Simulation summary

Calculations on Ba on Si's site in diamond cubic Si (space group Fd-3m) with r2SCAN (remark: this charge state isn't settled; may be far off, from a poor partition) yield a net atomic charge of Ba from Bader analysis, defect charge state +2 of 1.26 e.
With PBEsol, we obtain for NdGaO3 perovskite (Pnma structure fully optimized at 0 GPa, pseudocubic axes chosen so that a ≤ b ≤ c) (remark: the same calculation in r2SCAN+rVV10 missed its lab check) a soft-mode wavenumber along a of 178 cm-1, a frequency of the b-polarised soft phonon of 174 cm-1, a soft-mode wavenumber along c of 174 cm-1, a fractional soft-mode contribution to ε_ion along a of 0.28, a relative weight of the soft mode in the phonon part of the permittivity (E ∥ b) of 0.12 and a proportion of the ionic dielectric response along c arising from the soft phonon of 0.12.
Calculations on HNMe2 adsorbed on bare TiN(111), ending in Ti (undissociated, 1.08 molecules/nm²) with r²SCAN+rVV10 (remark: the slab's magnetism is unchecked; the slab's magnetism is probably much exaggerated; at best metastable, as a reacted form is lower in r2SCAN+rVV10) yield a surface preparation energy (distortion to the adsorption geometry) of 0.06 eV, an adsorbate preparation energy of 0.03 eV, an interaction energy of the deformed adsorbate and surface of -1.40 eV and a dispersion component of the adsorption energy from the nonlocal correlation functional of -0.30 eV.
Calculations on an O atom (bonded to 4 In; 3.26 Å from the defect) at an O vacancy holding two H (charge +2; as one H on metal and a hydroxyl; the missing O was bonded to 4 In; nearest metals In at 2.1 Å, In at 2.2 Å, In at 2.7 Å, In at 3.1 Å and In at 3.5 Å) in In-Zn-O in the amorphous phase (In:Zn at. ratio 2:1) with LAK on r²SCAN geometries (remark: such values missed their lab check; a learned potential made the glass) yield a nuclear quadrupole coupling constant C_Q of ¹⁷O of 1.22 MHz.
With r2SCAN, we obtain for an O atom (bonded to 2 In and 2 Ga; 3.79 Å from the defect) at an O vacancy (charge +2; the missing O was bonded to 3 In; nearest metals In at 2.3 Å, In at 2.5 Å, In at 2.7 Å, In at 3.2 Å and Ga at 3.5 Å) in amorphous InGaZnO4 (cooled at 270 K/ps) (remark: not checked against measurements; a learned potential made the glass; without the cell's charged background, about 0.2 eV higher per unit of positive charge; with the core hole its sign may differ) an initial-state O 1s binding energy relative to the average for oxygen in the defect-free film of 0.01 eV and an initial-state contribution to the O 1s binding energy shift, referenced to the same atom with no defect present of -0.54 eV.
With HSE06, we obtain for interstitial H near the interface of amorphous Al2O3 on β-Ga2O3(-201) (0.0 Å into the β-Ga2O3 from interface 2, bonded to 1 O at charge +1, bonded to 1 Ga at charge -1, Fermi level at the VBM of β-Ga2O3, against H2 molecules) (remark: one site in one model; the H stays a proton, with its electrons on the stack's own atoms; not checked against measurements) a defect formation energy in charge state 0 of 1.59 eV.
With r²SCAN+rVV10, we obtain for polar orthorhombic HfO2 (space group 29) with cation-site Sr at 3.12% and compensating O vacancies on 1.56% of the O sublattice ((111) film, ε_xx = ε_yy = -2%, single SQS cell (Hf31SrO63)) an effective coordination number around Sr of 6.2, a mean bond distance of Sr to its bonded neighbours of 2.420 Å, an effective coordination number around Hf of 6.7, a mean bond distance of Hf to its bonded neighbours of 2.114 Å, an effective coordination number around O of 3.4 and a mean bond distance of O to its bonded neighbours of 2.115 Å.
Calculations on the As–vacancy complex (As_Si–V_C) in 4H-SiC (4H, q = +1, C site (4 × Si at 1.88–1.90 Å) + Si site (4 × C at 1.89–1.90 Å)) with r2SCAN (remark: such values missed their lab check; the frozen core may make Si's shifts 10 to 20% too large) yield a Si 2p core-electron binding energy shift ΔCEBE referenced to defect-free bulk (initial-state model, mean of 3 atoms at a distance of 2.4 Å from the defect centre) of 0.90 eV and a Si 2p core-electron binding energy shift ΔCEBE referenced to defect-free bulk (initial-state model, mean of 3 atoms at a distance of 3.2 Å from the defect centre) of 0.35 eV.
Calculations on the surface reaction HCO_ads → CO_ads + H_ads on single-crystal Ir(111) with harmonic transition-state theory on optB88-vdW//rev-vdW-DF2 (remark: the same calculation in rev-vdW-DF2 missed its lab check on barriers) yield a log10 k_f(200 °C) in s⁻¹ of 8.9, a log10 k_f(300 °C) in s⁻¹ of 9.7, a log10 k_f(400 °C) in s⁻¹ of 10.3 and a 300 °C reverse rate constant per site at unit coverages, log10(k/s⁻¹) of -1.4.
With HSE06 on r²SCAN geometries, we obtain for Si3Ge:P (space group P-4m2, 4.17% of Si sites, [P] = 1.5×10²¹ cm⁻³) (ordered alloy, periodic array of neutral dopants, site beside 4 Si, at the undoped r2SCAN lattice, site symmetry -42m, no spin-orbit coupling) (remark: not checked against measurements; another form is close in energy, and other methods may prefer it) a number of conduction electrons per impurity atom of 1.
With r²SCAN+rVV10, we obtain for the reaction Si-O + H2O → Si-OH + H-O of one molecule with one Si-O bond in Si2N2O with an amorphous structure (site selected as typical, Si–O distance 1.64 Å, first shell of 1 O and 3 N for the attacked Si and 2 Si for the leaving O, Si–O–Si = 128°) (remark: this method missed its lab check on reaction energies; a learned potential made the glass; other bonds change too; the attacked bond doesn't fully break) an E(product) − E(empty glass) − E(free molecule) of 1.32 eV.
With HSE06, we obtain for lanthanum-doped tetragonal ZrO2 (P42/nmc) with a dopant cation fraction of 6.25%, compensating oxygen vacancies at a site fraction of 1.56% and the dopants filling neighboring cation planes one by one along the polar phase's c direction (Zr30La2O63 supercell, cell shape and volume relaxed to zero stress) (remark: not checked against measurements) an average ion-clamped dielectric constant ε_∞ of 4.69.
With HISS, we obtain for O interstitial in amorphous Ga2O3 (peroxide configuration when the defect charge is 0, one O coordinated to Ga at 1.97 and 1.98 Å, the other to Ga at 1.94 and 1.95 Å, Fermi energy at the conduction band edge, relative to ½O2) (remark: a learned potential made the glass; not checked against measurements, and a related check on crystals missed; a single hole may be bound too weakly; one site in one model) a formation energy in charge state -1 of -0.71 eV.
With HSE06+rVV10 on r²SCAN+rVV10 geometries, we obtain for one Pb atom on free-standing monolayer 1H-MoS2 with two neighbouring S vacancies in the upper face (remark: the same calculation in r2SCAN+rVV10 missed its lab check) an adsorption energy at the most stable site, relative to the isolated atom (positive = bound) of 3.74 eV, a transition-state energy for penetration relative to the free atom of 2.57 eV, a ΔE at the most stable site, relative to an adatom on the defect-free sheet of -2.63 eV and an energy relative to an adatom on the pristine sheet at the transition state for passing through of 3.68 eV.
With r²SCAN-D4/SMD//B3LYP-D4, we obtain for the aqueous cleavage of the Si-P bond of SiH2(OH)-PH2 (a cluster model of phosphorus-doped silicon) by water (associative mechanism, in pure water, 3 extra water molecules treated explicitly) (remark: this method missed its lab check) a ΔG‡ at 25 °C (maximum rise in G from the reactants or any prior minimum) of 82.8 kJ/mol and a log10 of the pseudo-first-order Eyring rate constant per bond in s⁻¹ at 25 °C in pure water of -1.7.
Calculations on MoNBr* → MoBr* + N* on the Mo/N-terminated β-Mo2N(001) surface with optB88-vdW//rev-vdW-DF2 (remark: this method puts whole depositions too far uphill) yield a Δ_rE for separately adsorbed species of 0.48 eV.
Calculations on a C atom (in C2H6N; bonded to 3 H and N; C-N 1.46 Å; one of 2 alike) of reacted Sn(NMe2)4 (split into C4H12N2Sn (with no bond to the surface), C2H6N (on Si) and C3H9N (with CH3 from the slab, with no bond to the surface)) on α-cristobalite SiO2(101) with 2.4 OSiMe3 and 2.4 OH per nm² (coverage 0.61 per nm²) with r²SCAN on r²SCAN+rVV10 geometries (remark: one of several forms of this termination; other products may be lower) yield a Bader charge on C in the ground state of 0.32 e, a Bader charge on core-ionised C, counting the hole's positive charge of -0.75 e, an extra electrons in the adsorbate's Bader volumes with the core hole relative to the ground state (overestimate of charge transfer) of 0.17 and a range (max − min) of C 1s shifts over like atoms in the initial-state approximation of 0.15 eV.
With r²SCAN+rVV10, we obtain for a short-circuited Pt(001)/BaTiO3(001)/Pt(001) capacitor with a tetragonal P4mm film (16 cation planes thick, ending in TiO2 below and BaO above, fcc Pt strained to fit the film, abrupt single-domain model, polarized toward the top interface, planes counted from the interface that the polarization points away from) (remark: not checked against measurements) a LDOS at E_F (cation plane 1) of 0.086 per eV per cation, a LDOS at E_F (cation plane 2) of 0.0076 per eV per cation, a LDOS at E_F (cation plane 3) of 0.0047 per eV per cation, a LDOS at E_F (cation plane 4) of 0.00014 per eV per cation, a LDOS at E_F (cation plane 5) of 0.00015 per eV per cation and a LDOS at E_F (cation plane 6) of 2.6e-06 per eV per cation.
With PBEsol (partly with r²SCAN force constants) + T-matrix and Boltzmann transport, we obtain for Ta on In's site in zinc-blende InP (space group F-43m) (charge +2, no free-carrier scattering, 1e20 defects/cm³) (remark: the same calculation in r2SCAN missed its lab check on dopants that give free carriers; the defect's scattering is probably a little low; from a small supercell, whose images affect the defect strongly) a lattice thermal conductivity κ_L at room temperature including only the force-constant perturbation of the defect of 20.7 W/(m K).
With r2SCAN, we obtain for the asymmetric (1 -1 0)/(-1 -5 2) grain boundary with 47° misorientation in θ-CuAl2 a circumradius of the largest empty Delaunay sphere through the nuclei of 2.04 Å.
Calculations on HfCl4 adsorbed on a full inhibitor layer of acetylacetone (enol) (bound by Hacac → C5H7O2* + ½ H2; 3.3 per nm²) on bare Mo(110) slab (A = 1.54 nm², P = 10 Pa) with transition-state theory on optB88-vdW//r²SCAN+rVV10 (remark: not checked against measurements; with estimated vibrations) yield a log10 θ_mol,eq (fractional, non-reactive) at 250 °C of -7.7.
Calculations on Al2O3 (space group R-3c) (corundum structure, uniaxial compression along [10-10], all other stress components relaxed) with RPBE yield a σ_true (compression positive) at compressive strain ε = 12% of 59.3 GPa, a σ_true (compression positive) at compressive strain ε = 14% of 72.4 GPa, a σ_true (compression positive) at compressive strain ε = 16% of 86.8 GPa and a σ_true (compression positive) at compressive strain ε = 18% of 102.3 GPa.
Calculations on an isolated pair of neutral Sb and Ba atoms (lowest electronic state found, spin-unrestricted) with scalar-relativistic r²SCAN yield an excess of α over β electrons at an interatomic distance of 0.35 Å of 1, an excess of α over β electrons at an interatomic distance of 0.4 Å of 1, an excess of α over β electrons at an interatomic distance of 0.45 Å of 1, an excess of α over β electrons at an interatomic distance of 0.5 Å of 1, an excess of α over β electrons at an interatomic distance of 0.6 Å of 3 and an excess of α over β electrons at an interatomic distance of 0.7 Å of 1.
Calculations on the gas-phase electron-impact dissociative ionization RhOBr2 + e⁻ → O⁺ + RhBr2 + 2e⁻ with CCSD(T)//ωB97X-D3(BJ) (remark: not checked against measurements; some of this molecule's thresholds have a large triples correction) yield a minimum energy thermochemically required for the reaction at 0 K of 17.30 eV.